Computed values

When the reaction MoOF3* + H2 → MoHF3(OH)* on methyl-functionalized amorphous SiO2 representing SiOCH (Si-CH3 density 2.8 nm⁻², OH density 1.4 nm⁻²) after the surface reaction O-H* + MoOF4 → O-MoOF3* + HF (lateral cell area: 1.45 nm²) is calculated with r2SCAN+rVV10 (remark: one patch of a glass that a learned potential made; the reference surface relaxed to a lower form; the slab may have a lower form), the H-O distance at the transition state (a bond that the reaction forms) is 1.21 Å, the Mo-H distance at the transition state (a bond that the reaction forms) is 1.85 Å, the H-H distance at the transition state (a bond that the reaction breaks) is 1.08 Å and the lower bound on the transition state's imaginary frequency is 1601 cm-1.
We ran r2SCAN+rVV10 on the reaction O-H* + Sn(OMe)4 → O-Sn(OMe)3* + MeOH (first ligand exchange) on OH-covered wurtzite ZnO(0001) with 5.6 bridging OH groups per nm² (1.08 nm² slab cell) (remark: the polar slab has an unscreened field) and found that its H-O distance at the transition state (a bond that the reaction forms) is 1.16 Å, its Sn-O distance at the transition state (a bond that the reaction forms) is 2.02 Å, its O-H distance at the transition state (a bond that the reaction breaks) is 1.29 Å, its Sn-O distance at the transition state (a bond that the reaction breaks) is 2.25 Å and its lower bound on the transition state's imaginary frequency is 709 cm-1.
We ran r2SCAN+rVV10 on the reaction C5H9O2* + H* → tBuCOOH at a full inhibitor layer of pivalic acid (bound by tBuCOOH + OH* → C5H9O2* + H2O; 3.6 per nm²) on a-Al2O3 (7.2 OH/nm²) (lateral cell area: 1.11 nm²) (remark: one patch of a glass that a learned potential made; the slab has a lower form) and found that its H-O distance at the transition state (a bond that the reaction forms) is 1.29 Å, its O-H distance at the transition state (a bond that the reaction breaks) is 1.15 Å, its O-Al distance at the transition state (a bond that the reaction breaks) is 2.38 Å, its lower bound on the transition state's imaginary frequency is 526 cm-1 and its zero-point correction to the activation barrier is -0.13 eV.
We ran r2SCAN+rVV10 on the reaction C3H9OSi* + H* → C3H10OSi at a full inhibitor layer of chlorotrimethylsilane (bound by SiMe3Cl + H* → SiC3H9* + HCl; 2.5 per nm²) on a-HfO2 (6.7 OH/nm²) (lateral cell area: 1.19 nm²) (remark: one patch of a glass that a learned potential made) and found that its H-O distance at the transition state (a bond that the reaction forms) is 1.11 Å, its O-H distance at the transition state (a bond that the reaction breaks) is 1.35 Å, its O-Hf distance at the transition state (a bond that the reaction breaks) is 2.19 Å, its lower bound on the transition state's imaginary frequency is 367 cm-1 and its zero-point correction to the activation barrier is -0.09 eV.